Computed values

magnesium aluminum oxide spinel in Fd-3m, #227, -0.8% biaxial strain parallel to (111); MS-B86bl; energy relative to the unstrained cell 1.813 meV/atom; mean in-plane stress, positive in tension -3.497 GPa
Cu2SiS3 in Imm2, #44, -0.75% biaxial strain parallel to (010); hybrid DFT (HSE06); longest distance from Si to its first shell of neighbours 2.250 Å; strain normal to the (010) plane 0.532 %
FeMo2Mn in F-43m, #216; MS2 (remark: doubtful); formation energy 0.1 eV per atom
WNbMo4 in P-3m1, #164; DFT (r2SCAN); density 11.41 g/cm³; mean distance to the nearest neighbour 2.737 Å; lattice constant a 4.492 Å; lattice constant c 5.499 Å; mean distance from the W site to its 8 nearest neighbours 2.751 Å